Task: estimate the r²SCAN+rVV10 with HSE06 band edges result for a tetragonal CdSiAs2(101)/cubic GeTe(110) stack, fit 2.
Answer: barrier height for holes going from CdSiAs2 to GeTe -0.772 eV and barrier height for electrons going from GeTe to CdSiAs2 0.400 eV

Q: What does r²SCAN+rVV10 give for an orthorhombic SrV2O6(100)/rhombohedral GeSb2Te4(0001) junction?
A: The W_sep is 0.202 J m-2, the shortest nearest-neighbor distance across the interface is 2.90 Å and the dipole-induced potential shift at the interface is 1.73 eV.

Task: estimate the r²SCAN+rVV10 with HSE06 band edges result for a cubic GeTe(100)/rhombohedral LiRhO2(10-14) stack.
Answer: barrier height for holes going from GeTe to LiRhO2 1.30 eV and barrier height for electrons going from LiRhO2 to GeTe -1.80 eV

Q: What does r²SCAN+rVV10 give for a fcc Pt(111)/monoclinic In2Ge2O7(110) junction, fit 2?
A: The shortest nearest-neighbor distance across the interface is 2.07 Å and the dipole-induced potential shift at the interface is 0.317 eV.

Q: What does r²SCAN+rVV10 give for an orthorhombic Ca3SiO(001)/antifluorite Mg2Si(110) junction?
A: The W_sep is 1.19 J m-2, the shortest nearest-neighbor distance across the interface is 2.91 Å and the dipole-induced potential shift at the interface is -1.56 eV.

Task: estimate the r²SCAN+rVV10 result for a hexagonal Zr(0001)/orthorhombic FeP2(001) junction (remark: this method failed a lab check: work of separation).
Answer: W_sep 4.48 J m-2

Q: What does r²SCAN+rVV10 with HSE06 band edges give for Pbam Bi2Al4O9(001) on Fm-3m SrO(100)?
A: The barrier height for holes going from Bi2Al4O9 to SrO is -0.0761 eV and the barrier height for electrons going from SrO to Bi2Al4O9 is -0.991 eV.

Q: What does r²SCAN+rVV10 give for a tetragonal Nb3Si2(110)/orthorhombic Zn2SnO4(010) [spinel (110)] junction?
A: The shortest nearest-neighbor distance across the interface is 1.67 Å and the dipole-induced potential shift at the interface is 0.693 eV.